Calculated properties

Calculations on the band of the antisymmetric Si-C stretch of CH3 bonded to Si (mixed with the rock of CH3 bonded to Si; skeletal bend at Si bonded to two C, N and O; one mode per cell) at the reacting site after the step O-H* + SiMe3(NMe2) → O-SiMe2(NMe2)* + CH4 on amorphous SiO$_2$ slab bearing 4.1 OH per square nanometer of surface (cell area 1.5 nm²) with r2SCAN+rVV10 (remark: one small patch, and a learned potential made the glass; noisy force constants; the product may have lower forms) yield a proportion of the band due to the named motion of 42 %.